Calculated properties

PBEsol at r²SCAN's lattice gives B on Ga's site next to a vacancy of Ga in wurtzite GaN [P63mc] (charge 0, C1 symmetry, local vibrational mode: the 3rd highest of 6, in a phonon gap) (remark: its lab check passed, but had no case like this; the ground state's spin is unsure) a harmonic vibrational wavenumber of 471 cm^-1. HSE06 ΔSCF on r²SCAN+rVV10 geometries predicts that a surface Hf atom (bonded to 4 O and 2 F, and to O of the adsorbate; 1.0 Å below the adsorbate-free surface's top heavy atom) beside intact adsorbed acetylacetone (enol) on fluorine-terminated m-HfO₂(001) with a bridging F density of 7.6 nm⁻² (coverage = 0.95/nm2) (remark: its lab check passed, but had no case like this; one of several forms of this termination; the surface is metastable, as it has a lower form; its calibration, in a metal, may not carry over; less sure for a transition metal in a compound) has a binding energy E_b of the hafnium 4f7/2 level with respect to the vacuum level of the surface without adsorbates (calibrated to one measured line) of 22.72 eV.